DFT results

r2SCAN+rVV10 gives tetragonal Lu₂IrAu (P4/mmm) a net magnetic moment of 0.00 μB per atom.

r²SCAN gives Mg(SCN)2 (C2/m) a net magnetic moment of 0.00 μB per atom.

r2SCAN+U gives NiCo2TeO6 (R-3) a net magnetic moment of 0.00 μB per atom.

r²SCAN predicts that trigonal LiMgCoAl₃ (P3m1) has a net magnetic moment of 0.00 μB per atom.

r²SCAN gives trigonal PbAs₂O₆ (P3̄1m) a net magnetic moment of 0.00 μB per atom.

r2SCAN+rVV10 predicts that rhombohedral Cs₃Sc₂Cl₉ (R3̄c) has a net magnetic moment of 0.00 μB per atom.

r²SCAN gives Cu2ZnSbSe4 (I-42m) a net magnetic moment of 0.00 μB per atom.

r²SCAN predicts that cubic RaAc₃ (Pm3̄m) (remark: the magnetic order is undecided) has a net magnetic moment of 0.17 μB per atom.

r2SCAN+rVV10 predicts that rhombohedral Li₃AuSn (R3m) has a net magnetic moment of 0.00 μB per atom.

r²SCAN predicts that Ca2PdSiC6 (P-6m2) has a net magnetic moment of 0.00 μB per atom.

r²SCAN predicts that Pd2Cu3Hg4In (P4/mmm) has a net magnetic moment of 0.00 μB per atom.

r²SCAN gives rhombohedral ScSbF₆ (R3̄) a net magnetic moment of 0.00 μB per atom.

r2SCAN+rVV10 gives orthorhombic Sr₂Ca₂SbBr₅ (Immm) a net magnetic moment of 0.00 μB per atom.

r2SCAN+rVV10 gives tetragonal Pd₂SBr₂ (I4₁/amd) a net magnetic moment of 0.00 μB per atom.

r2SCAN+rVV10 gives tetragonal LuPb₂ (I4/mmm) a net magnetic moment of 0.00 μB per atom.

vdW-DF-cx predicts that monoclinic Sb₂OSe₂ (P2₁/m) has a net magnetic moment of 0.00 μB per atom.

r2SCAN+rVV10 gives CdBr2 (P-3m1) a net magnetic moment of 0.00 μB per atom.

r2SCAN+rVV10 predicts that monoclinic Pb₆(Te₂O₆)(TeO₃)₂Br₄ (C2/m) has a net magnetic moment of 0.00 μB per atom.

r2SCAN+rVV10 predicts that orthorhombic Zn₂SbBF₄ (Pna2₁) has a net magnetic moment of 0.00 μB per atom.

r2SCAN+rVV10 gives rhombohedral TlNbCl₆ (R3̄) a net magnetic moment of 0.00 μB per atom.

r²SCAN gives orthorhombic Lu₂YS₄ (Cmmm) a net magnetic moment of 0.00 μB per atom.

r²SCAN predicts that orthorhombic Ti₂MoGa (Cmcm) has a net magnetic moment of 0.00 μB per atom.

r²SCAN gives orthorhombic LaMg₂NiIn₂ (Cmcm) a net magnetic moment of 0.00 μB per atom.

r²SCAN gives hexagonal Ni₃Sb (P6₃/mmc) a net magnetic moment of 0.00 μB per atom.